DFT results

## Tm2Rh3Ge (R-3m), (01-15) surface
r2SCAN results
WF: 3.78 eV

## intermetallic Ba<sub>6</sub>PdBi<sub>2</sub> (P-62m)
r2SCAN+rVV10 results
atomic volume: 41.0 A^3/atom